DFT results

Task: estimate the harmonic transition-state theory on optB88-vdW//rev-vdW-DF2 result for Si2Cl6* dissociation to SiCl2SiCl3* + Cl* over Cl-precovered (6.5 nm⁻²), Si-terminated tetragonal MoSi2(112) (periodic surface cell of 1.24 square nanometres) (remark: the same calculation in rev-vdW-DF2 missed its lab check on clean surfaces' barriers; the surface itself rearranges; the saddle has no imaginary mode on a rigid slab; the layer rearranges into a higher form than its reference, and a lower one may exist; may include a further rebuilding of the surface; the barrier may be too low, as DFT didn't follow the whole path; may be too fast, as any rise to the separated fragments isn't counted).
Answer: 200 °C forward rate constant, log10(k/s⁻¹) -6.5, 300 °C forward rate constant, log10(k/s⁻¹) -3.1 and 400 °C forward rate constant, log10(k/s⁻¹) -0.7

Task: estimate the harmonic transition-state theory on optB88-vdW//rev-vdW-DF2 result for the surface reaction cyclo[CCCHCHCH]* → CHCHCHCC* over the Hf/N-terminated (100) plane of HfN (remark: the same calculation in rev-vdW-DF2 missed its lab check on barriers; the saddle has no imaginary mode on a rigid slab; the barrier may be too low, as DFT didn't follow the whole path).
Answer: 200 °C forward rate constant, log10(k/s⁻¹) 2.3, 300 °C forward rate constant, log10(k/s⁻¹) 4.3, 400 °C forward rate constant, log10(k/s⁻¹) 5.7 and base-10 logarithm of the reverse reaction rate constant in s⁻¹ at 300 °C 6.3

Q: What does harmonic transition-state theory on r2SCAN+rVV10//rev-vdW-DF2 give for the reaction IrF6* → IrF5* + F* on Al/Ir-terminated IrAl(110) precovered with 2.9 CH3CH(CH2)CH3 per nm² (1.02 nm² cell) (remark: the same calculation in rev-vdW-DF2 missed its lab check on clean surfaces' barriers; may be too fast, as any rise to the separated fragments isn't counted)?
A: The 200 °C forward rate constant, log10(k/s⁻¹) is 11.0, the 300 °C forward rate constant, log10(k/s⁻¹) is 11.3 and the 400 °C forward rate constant, log10(k/s⁻¹) is 11.6.

Q: What does harmonic transition-state theory on r2SCAN+rVV10//rev-vdW-DF2 give for Al(C2H5)3Cl* + NiCl* → Al(C2H5)2Cl* + Ni(C2H5)Cl* on Ni2Al3(10-11) (Al termination) (remark: the same calculation in rev-vdW-DF2 missed its lab check on barriers)?
A: The log10(kf/s⁻¹) at 200 °C, per site at unit coverages is 0.3, the log10(kf/s⁻¹) at 300 °C, per site at unit coverages is 2.4, the log10(kf/s⁻¹) at 400 °C, per site at unit coverages is 3.8 and the log10 of the reverse reaction rate per site in s⁻¹ at unit coverages and 300 °C is -1.8.

Q: What does harmonic transition-state theory on optB88-vdW//rev-vdW-DF2 give for the reaction CH3CHCH2* → CH3CCH2* + H* on Al/Cu-terminated η2-CuAl(001) (axes b < c < a) (remark: the same calculation in rev-vdW-DF2 missed its lab check on barriers)?
A: The 200 °C forward rate constant, log10(k/s⁻¹) is 1.7, the 300 °C forward rate constant, log10(k/s⁻¹) is 3.8, the 400 °C forward rate constant, log10(k/s⁻¹) is 5.2, the log10 of the reverse reaction rate per site in s⁻¹ at unit coverages and 300 °C is 8.0 and the base-10 logarithm of the reactive sticking coefficient at 300 °C is -2.0.

Q: What does harmonic transition-state theory on optB88-vdW//rev-vdW-DF2 give for the reaction Si3H8* + F* → SiH3SiH2SiH2* + HF* on Si-terminated tetragonal WSi2(112) precovered with 14.5 F per nm² (1.24 nm² cell) (remark: the same calculation in rev-vdW-DF2 missed its lab check on clean surfaces' barriers; the surface itself rearranges; the layer rearranges into a lower form than its reference; the layer has a lower arrangement that the search missed; may include a further rebuilding of the surface)?
A: The log10(kf/s⁻¹) at 200 °C, per site at unit coverages is -8.1, the log10(kf/s⁻¹) at 300 °C, per site at unit coverages is -4.7 and the log10(kf/s⁻¹) at 400 °C, per site at unit coverages is -2.2.

Q: What does harmonic transition-state theory on RPBE//rev-vdW-DF2 give for the reaction Ni(CH2CHCH2)2* → Ni(CH2CHCH2)(CH2CHCH)* + H* on Al/Ni-terminated NiAl(110) precovered with 10.7 H per nm² (0.94 nm² cell) (remark: the layer rearranges into a higher form than its reference, and a lower one may exist; may be too fast, as any rise to the separated fragments isn't counted; the reactant is unbound in this method, so this means little)?
A: The 200 °C forward rate constant, log10(k/s⁻¹) is -1.0, the 300 °C forward rate constant, log10(k/s⁻¹) is 1.5 and the 400 °C forward rate constant, log10(k/s⁻¹) is 3.2.

Q: What does harmonic transition-state theory on rev-vdW-DF2 give for the reaction Rh(EtCp)(cod)* → Rh(cyclo[C(CHCH3)CHCHCHCH])(cod)* + H* on Rh(111) precovered with 5.7 NH per nm² (1.57 nm² cell, cod: 1,5-cyclooctadiene) (remark: this method missed its lab check on clean surfaces' barriers; may be too fast, as any rise to the separated fragments isn't counted)?
A: The 200 °C forward rate constant, log10(k/s⁻¹) is 2.4, the 300 °C forward rate constant, log10(k/s⁻¹) is 4.3 and the 400 °C forward rate constant, log10(k/s⁻¹) is 5.7.